{"formula": "gaseous GeH2Br2", "case": "name: dibromogermane", "xc": "PBE0-D3(BJ)//ωB97X-D3(BJ)", "remark": "not checked against measurements", "adiabatic ionisation potential (AIP) [eV]": 9.94, "adiabatic electron affinity [eV]": 1.31, "anion vertical electron detachment energy (VEDE) [eV]": 2.95}
{"formula": "gaseous CF3CFI", "xc": "ωB97M-V//ωB97X-D3(BJ)", "remark": "not checked against measurements", "adiabatic ionisation potential (AIP) [eV]": 8.57}
{"formula": "gaseous GaEt3", "case": "name: triethylgallium (TEGa)", "xc": "CCSD(T)//ωB97X-D3(BJ)", "remark": "not checked against measurements", "adiabatic ionisation potential (AIP) [eV]": 8.06}
{"formula": "gaseous GeH2F2", "case": "name: difluorogermane", "xc": "B2GP-PLYP-D3(BJ)//ωB97X-D3(BJ)", "remark": "not checked against measurements", "adiabatic ionisation potential (AIP) [eV]": 12.09, "adiabatic electron affinity [eV]": 0.08, "anion vertical electron detachment energy (VEDE) [eV]": 2.44}